First-principles data

HSE06 run on PtS (space group P42/mmc), Pd substituting for Pt, 1 in 16 finished: computed widest gap in the density of states around E_F = 1.512 eV, computed HOMO-LUMO energy gap ΔE_HL = 1.512 eV [measured: undoped PtS (P42/mmc): optical gap = 0.8 eV (300 K, direct)]
evGW0@r2SCAN run on Al2O3 (space group Pm), N substituting for O (site 8 of 9), 1 in 18 (remark: doubtful) finished: computed widest gap in the density of states around E_F = 4.704 eV [measured: undoped Al2O3 (phase not stated): band gap = 8.8 eV (approximate)]
HISS run on BSe, Si substitutional on B (Si(B)) in a sheet, sublattice concentration 1/32 finished: computed widest gap in the density of states around E_F = 3.750 eV, total spin magnetic moment of the cell = 1 μ_B, maximum local spin moment = 0.076 μ_B
PBEsol run on Th2S2SeH2, Te substitutional on Se (Te(Se)) in a sheet, sublattice concentration 1/4 finished: computed widest gap in the density of states around E_F = 2.600 eV, computed HOMO-LUMO energy gap ΔE_HL = 2.600 eV
DD-r2SCANH run on monoclinic Mg2V2O7 (space group #15), Ca substitutional on Mg (Ca(Mg)), sublattice concentration 1/8 finished: computed widest gap in the density of states around E_F = 6.160 eV, computed HOMO-LUMO energy gap ΔE_HL = 6.160 eV
HSE06 run on hexagonal LaZn3N3 (space group #194), neutral Zn vacancy defect (v(Zn)) (3-fold site), calculated in a cell of 42 atoms finished: computed widest gap in the density of states around E_F = 0.932 eV, computed HOMO-LUMO energy gap ΔE_HL = 0.174 eV, total spin magnetic moment of the cell = 1.998 μ_B, maximum local spin moment = 0.447 μ_B
evGW0@r2SCAN run on MgAl2O4 spinel (space group Fd-3m) finished: computed widest gap in the density of states around E_F = 8.482 eV, computed HOMO-LUMO energy gap ΔE_HL = 8.482 eV
HSE06 run on tetragonal Ge (space group #96) finished: computed widest gap in the density of states around E_F = 0.968 eV, computed HOMO-LUMO energy gap ΔE_HL = 0.968 eV